[r2SCAN+rVV10] In7GaSe20 (Cm, #8), (1 0 0) facet: γ_surf = 0.20 J m⁻²
[the study of a defect (r2SCAN, against HSE06's band edges, with one trapped carrier's self-interaction removed)] SrCa2O3 (P-3m1), interstitial Ag: ΔH_f of the defect at E_F = E_VBM + E_g/2 in its most favorable growth limit = 5.35 eV, ΔE_f of the interstitial (E_F at mid-gap, μ of the pure element) = 5.35 eV